[WC] PuRu (Pm-3m, no. 221), (110)-oriented surface, 9.4 Å slab (remark: doubtful: it includes the strain energy of another functional's geometry): surface energy per unit area = 1.30 J/m^2
[r2SCAN meta-GGA] L12 MnPt3 (Pm-3m), Bi substituting for Mn, 1 in 8: spin polarisation in the vicinity of the Fermi level = 12.69 %, net μ_spin per cell = 32.72 μB, maximum site-projected spin moment = 4.206 μB
[mBEEF] MgVN2 (R-3m, no. 166), (10-10)-oriented surface, 5.8 Å slab (remark: doubtful: it includes the strain energy of another functional's geometry): surface energy per unit area = 2.44 J/m^2
[HSE12s] Nb14ZnSn (P4/mmm), neutral Nb vacancy (site 1 of 5), 32-atom cell: density of states within about 0.4 eV of the Fermi energy = 0.863 states/eV per atom